DFT results

Within DFT (r2SCAN), Zr5Si2As2 [Cmce] is found to have a volumetric mass density of 6.40 g/cm3, an energy above the lowest-energy combination of other phases of -31 meV/atom, an atomization energy per atom of 5.97 eV/atom and a Fermi-level density of states of 0.31 per eV per atom.

Within DFT (r2SCAN), WC-type HfS is found to have an A({0001})/A$_{total}$ from the Wulff construction of 2.7 %.